| crystal | system | theory | remark | result |
|---|---|---|---|---|
| amorphous In-Ga-Zn oxide (In:Ga:Zn = 2:1:3) | O atom (bonded to 1 In and 2 Zn; 3.70 Å from the defect) at an O vacancy (charge +2; the missing O was bonded to 1 In and 3 Zn; nearest metals Zn at 1.9 Å, Zn at 2.1 Å, In at 2.5 Å, Zn at 2.6 Å and Zn at 3.1 Å) | HSE06 on r2SCAN geometries | such values missed their lab check; a learned potential made the glass | ¹⁷O quadrupole coupling constant (C_Q) -3.23 MHz |
| amorphous InGaZnO4 (cooled at 3 K/ps) | O atom (bonded to 1 In and 2 Ga; 2.96 Å from the defect) at an O vacancy (charge 0; the missing O was bonded to 1 In, 1 Ga and 1 Zn; nearest metals Zn at 1.5 Å, In at 1.6 Å, Ga at 2.6 Å, Ga at 3.3 Å and In at 3.7 Å) | HSE06 on r2SCAN geometries | such values missed their lab check; a learned potential made the glass; the sign means little, as η is near 1 | ¹⁷O quadrupole coupling constant (C_Q) -4.47 MHz |
| amorphous indium gallium zinc oxide with an atomic ratio of In:Ga:Zn = 5:1:6 | O atom (bonded to 2 In and 2 Zn; to 1 In and 2 Zn without the defect; 3.12 Å from the defect) at an O vacancy with one H 2.7 Å away (charge -1; as H on metal; the missing O was bonded to 1 In, 1 Ga and 1 Zn; the metals nearest to the vacant site are Ga at 1.6 Å, Zn at 1.7 Å, In at 2.3 Å, Zn at 3.2 Å and Zn at 3.7 Å) | LAK on r2SCAN geometries | such values missed their lab check; a learned potential made the glass; it may ionize in a larger cell; metals trap two of the electrons, and in HSE06 such forms are almost never as stable as charge +1 | ¹⁷O quadrupole coupling constant (C_Q) 2.70 MHz |
| amorphous indium gallium oxide with an atomic In:Ga ratio of 3:1 | O atom (bonded to 3 In and 1 Ga; 3.47 Å from the defect) at an O vacancy holding two H (charge +2; as one H on metal and a hydroxyl; the missing O was bonded to 4 In; nearest metals In at 2.2 Å, In at 2.2 Å, In at 2.2 Å, In at 2.7 Å and In at 3.8 Å) | r2SCAN meta-GGA | such values missed their lab check; a learned potential made the glass | ¹⁷O quadrupole coupling constant (C_Q) -1.77 MHz; asymmetry parameter of the nuclear quadrupole interaction 0.89 |
| amorphous indium zinc oxide with an atomic In:Zn ratio of 1:5 | O atom (bonded to 1 In and 3 Zn; 3.39 Å from the defect) at interstitial H (charge -1; as H on metal; nearest metals Zn at 1.7 Å, Zn at 1.7 Å, Zn at 2.6 Å, In at 2.6 Å and In at 3.3 Å) | r2SCAN meta-GGA | such values missed their lab check; a learned potential made the glass; usually not the lowest form at this charge | ¹⁷O quadrupole coupling constant (C_Q) -1.89 MHz; asymmetry parameter of the nuclear quadrupole interaction 0.79 |
| amorphous indium zinc oxide with an atomic In:Zn ratio of 1:1 | O atom (bonded to 1 In and 3 Zn; 3.94 Å from the defect) at an O vacancy holding two H (charge +2; as one H on metal and a hydroxyl; the missing O was bonded to 2 In and 2 Zn; nearest metals Zn at 1.9 Å, In at 2.1 Å, Zn at 2.6 Å, In at 3.0 Å and In at 3.6 Å) | r2SCAN meta-GGA | such values missed their lab check; a learned potential made the glass | ¹⁷O quadrupole coupling constant (C_Q) -1.84 MHz; asymmetry parameter of the nuclear quadrupole interaction 0.29 |
| amorphous indium gallium zinc oxide with an atomic ratio of In:Ga:Zn = 3:2:1 | O atom (bonded to 2 In and 1 Ga; 3.55 Å from the defect) at an O vacancy (charge 0; the missing O was bonded to 2 In, 1 Ga and 1 Zn; nearest metals Ga at 1.5 Å, In at 2.1 Å, In at 2.6 Å, Zn at 2.9 Å and Zn at 3.0 Å) | HSE06 on r2SCAN geometries | such values missed their lab check; a learned potential made the glass | ¹⁷O quadrupole coupling constant (C_Q) 4.61 MHz |
| amorphous indium gallium zinc oxide with an atomic ratio of In:Ga:Zn = 10:1:1 | O atom (bonded to 2 In and 1 Ga; 3.85 Å from the defect) at an O vacancy (charge 0; the missing O was bonded to 4 In; nearest metals In at 1.8 Å, In at 2.0 Å, In at 2.4 Å, In at 2.7 Å and In at 3.9 Å) | LAK on r2SCAN geometries | such values missed their lab check; a learned potential made the glass | ¹⁷O quadrupole coupling constant (C_Q) 5.19 MHz |